Simulation summary

When Al on Ga's site at the Ga core of the 30° Shockley partial in GaAs in F-43m (Burgers vector 1/6⟨112⟩, line along ⟨110⟩, glide plane (111), core structure: glide set, with its core atoms paired along the line, one defect per 16.0 Å of line) is calculated with r2SCAN, the distance from Al to its nearest atom (at the core, charge 0) is 2.45 Å, the Löwdin charge of Al (at the core, charge 0) is 0.38 e, the distance of its best site from the core's centre (charge 0) is 3.3 Å and the excess Voronoi volume of its best site in the clean core (charge 0) is 1.4 %.